Computed values

With RPBE, we obtain for the (021) surface plane of ZrGeSi (space group Cmcm, orthorhombic) a RPBE adsorption energy of H of 0.02 eV, a RPBE adsorption energy of N of -0.55 eV and a ΔE_H* − ΔE_N* (RPBE) of 0.57 eV.
Calculations on the (20-1) surface of Tb2RuGe2 (space group C2/m) with RPBE yield a RPBE adsorption energy of H of -0.41 eV, a CH3 adsorption energy (RPBE) of 0.59 eV and a RPBE adsorption energy of H relative to that of CH3 of -1.00 eV.
Calculations on the (111) surface plane of nickel digermanide (space group Fm-3m, cubic) with RPBE yield a RPBE adsorption energy of H of 0.27 eV, a CO adsorption energy (RPBE) of -0.43 eV and a RPBE adsorption energy of H relative to that of CO of 0.70 eV.
Calculations on the (111) surface of ThUAl4 (space group F-43m) with RPBE yield a RPBE adsorption energy of H of -0.34 eV.
With RPBE, we obtain for the (001) surface plane of ZrGdP (space group I4/mmm, tetragonal) a RPBE adsorption energy of H of 0.01 eV.
With RPBE, we obtain for the (010) surface plane of Rh5Ba2B4 (space group Fmmm, orthorhombic) a RPBE adsorption energy of H of -0.89 eV.
Calculations on the (001) surface plane of AuPt3UTh (space group P-4m2, tetragonal) with RPBE yield a RPBE adsorption energy of H of -0.11 eV, a CO adsorption energy (RPBE) of -0.54 eV and a RPBE adsorption energy of H relative to that of CO of 0.44 eV.
Calculations on the (100) surface of RhTe2 (space group Pa-3) with RPBE yield a RPBE adsorption energy of H of -0.05 eV, a CO adsorption energy (RPBE) of -0.74 eV and a RPBE adsorption energy of H relative to that of CO of 0.69 eV.
Calculations on the (001) surface plane of CuMgGe (space group P4/nmm, tetragonal) with RPBE yield a RPBE adsorption energy of H of 0.14 eV, a CH3 adsorption energy (RPBE) of 1.11 eV and a RPBE adsorption energy of H relative to that of CH3 of -0.97 eV.
With RPBE, we obtain for the (10-11) surface of Mg2NiZn3 (space group R-3m) a RPBE adsorption energy of H of -0.11 eV, a CO adsorption energy (RPBE) of -1.24 eV and a RPBE adsorption energy of H relative to that of CO of 1.14 eV.
Calculations on the (010) surface plane of iron diantimonide (space group Pnnm, orthorhombic) with RPBE yield a RPBE adsorption energy of H of 0.04 eV.
With RPBE, we obtain for the (0001) surface plane of Al3GaUTh (space group R3m, rhombohedral) a RPBE adsorption energy of H of -0.37 eV.
Calculations on the (10-110) surface plane of GaFe5Si4 (space group R-3m, rhombohedral) with RPBE yield a RPBE adsorption energy of H of -0.17 eV, a CH3 adsorption energy (RPBE) of 1.01 eV and a RPBE adsorption energy of H relative to that of CH3 of -1.18 eV.
With RPBE, we obtain for the (001) surface of NiCuZn (space group P2/m) a RPBE adsorption energy of H of -0.42 eV.
With RPBE, we obtain for the (100) surface plane of CoFeGeAs (space group P2_1/c, monoclinic) a RPBE adsorption energy of H of -0.11 eV, a RPBE adsorption energy of O of 0.79 eV and a ΔE_H* − ΔE_O* (RPBE) of -0.89 eV.
With RPBE, we obtain for the (001) surface plane of NiUAs2 (space group P4/nmm, tetragonal) a RPBE adsorption energy of H of 0.04 eV, a RPBE adsorption energy of N of -0.01 eV and a ΔE_H* − ΔE_N* (RPBE) of 0.05 eV.
Calculations on the (131) surface of ErNiGe3 (space group Cmmm) with RPBE yield a RPBE adsorption energy of H of -0.04 eV, a CH3 adsorption energy (RPBE) of 0.77 eV and a RPBE adsorption energy of H relative to that of CH3 of -0.81 eV.
With RPBE, we obtain for the (101) surface of MgRhSi (space group Pnma) a RPBE adsorption energy of H of -0.39 eV, a CO adsorption energy (RPBE) of -1.27 eV and a RPBE adsorption energy of H relative to that of CO of 0.88 eV.
Calculations on the (011) surface plane of westerveldite (iron monoarsenide) with RPBE yield a RPBE adsorption energy of H of 0.09 eV, a RPBE adsorption energy of O of 0.76 eV and a ΔE_H* − ΔE_O* (RPBE) of -0.67 eV.